First-principles data

Task: estimate the ωB97X-D3(BJ) result for gaseous VO(OiPr)3 (name: triisopropoxooxovanadium).
Answer: shortest V-O distance (center to ligand) 1.564 Å, longest V-O distance (center to ligand) 1.754 Å, smallest O-V-O angle 109 degrees and largest O-V-O angle 110 degrees